First-principles data

Compound & Symmetry & Method & Result \\
\hline
Zr$_2$IClBr$_4$ & Amm2, No. 38 & r2SCAN+D3(BJ) & mean atomic volume 32.2 Å^3/atom \\
In7AlP8 & Fmm2 & DFT-LDA & calculated widest band gap in the vicinity of the Fermi level 0.808 eV; calculated E$_{LUMO}$ − E$_{HOMO}$ 0.808 eV \\